Simulation summary

We ran r2SCAN+U+rVV10 on CuNiF$_{6}$ [R-3, rhombohedral] and found that its shear modulus is 48 GPa and its Young's modulus is 111 GPa. When NiMnF$_{8}$ [I-4, tetragonal] is calculated with r2SCAN+rVV10, the largest atomic moment is 2.25 μB, the magnetisation is 0.00 T and the lead of parallel spins over the best other order is -2 meV per magnetic atom.